DFT results

Pd3Au2SnAs2 in Cm by LDA => density of states within about 0.4 eV of the Fermi energy 0.402 states/eV per atom
D022 Al₃Nb in I4/mmm, no. 139, arsenic substitutional on niobium (As_Nb), with 11.1% arsenic by HSE12s => density of states within about 0.4 eV of the Fermi energy 0.160 states/eV per atom
Zn₂CuRu in C2/m, no. 12 by AM05 => density of states within about 0.4 eV of the Fermi energy 0.547 states/eV per atom
AgCuNi₄ in P1̄, no. 2 by PBEsol => density of states within about 0.4 eV of the Fermi energy 1.458 states/eV per atom, near-E_F spin polarization -48.24 %, largest local spin magnetic moment μ_spin 0.459 Bohr magnetons
Ta2NbCN2 in Cm, W substituting for Ta (site 2 of 4), 1 in 12 by r2SCAN+SOC => density of states within about 0.4 eV of the Fermi energy 0.374 states/eV per atom
NbMoAlC in P63mc, neutral Al vacancy, 32-atom cell by r²SCAN => density of states within about 0.4 eV of the Fermi energy 0.429 states/eV per atom
ZnRhY₆ in C2/m, no. 12, gallium substitutional on zinc (Ga_Zn), sublattice concentration 1/4 by HISS => density of states within about 0.4 eV of the Fermi energy 0.813 states/eV per atom
Ta3Mo3S5NSe6, sheet, far pair by PBEsol => density of states within about 0.4 eV of the Fermi energy 0.513 states/eV per atom, defect–defect interaction energy (negative if attractive) -0.104 eV
Ge₅Te₆ in C2/m, no. 12 by TM => density of states within about 0.4 eV of the Fermi energy 0.469 states/eV per atom
ordered Hf₀.₁₂₅Zr₀.₈₇₅N in P6̄m2, no. 187 by BEEF-vdW => density of states within about 0.4 eV of the Fermi energy 0.278 states/eV per atom
K3HfTa2O9 in P-3m1, Sb substituting for Ta, 1 in 6 by optB88-vdW => density of states within about 0.4 eV of the Fermi energy 0.386 states/eV per atom
Mo₆Ta₂Ti in P3̄1m, no. 162, chromium substitutional on molybdenum (Cr_Mo), sublattice concentration 1/18 by LDA => density of states within about 0.4 eV of the Fermi energy 0.704 states/eV per atom
Pd₅Sr₂P₂ in P4/mmm, no. 123, neutral phosphorus vacancy (V_P), cell size N_atoms = 36 by r2SCAN+D3(BJ)-ATM => density of states within about 0.4 eV of the Fermi energy 0.342 states/eV per atom
Ti4Ir7Si6 in Im-3m by optPBE-vdW => density of states within about 0.4 eV of the Fermi energy 0.712 states/eV per atom
Zn₈ScMg₃ in P3m1, no. 156, neutral zinc vacancy (V_Zn) (site 1 of 4), cell size N_atoms = 36 by LDA => density of states within about 0.4 eV of the Fermi energy 0.359 states/eV per atom
GaIr₆Ru in P4/mmm, no. 123, mercury substitutional on gallium (Hg_Ga), sublattice concentration 1/4 by r2SCAN+SOC => density of states within about 0.4 eV of the Fermi energy 0.726 states/eV per atom